Calculated properties

PET-OMAD-S (machine-learned potential) predicts that Ta₆Y₃ON₁₁ (Cm) (far pair) has an interaction energy of the pair (negative for attraction) of 1.007 eV.
PBEsol+SOC gives the (111) surface of WNb (Fd3̄m) (7.4 Å film) a calculated band gap of 0.0 eV.